DFT results

- cyclohexene adsorbed on bare Cu(111), associative (non-dissociative) adsorption at 1.14 nm⁻²: r2SCAN+rVV10 min. d(C–Cu), adsorbate C to surface Cu 2.51 Å, largest change in d(C–C) from the free to the adsorbed molecule 0.022 Å